With LDA, we obtain for krypton [P6₃/mmc] (uniaxially strained by +2% along [11̄00]) (remark: doubtful) a directionally averaged hole effective mass (harmonic mean) of 1.502 m₀.
With PBEsol, we obtain for W4Ir3RhCo2 [C2] an enthalpy of formation of -0.12 eV atom⁻¹.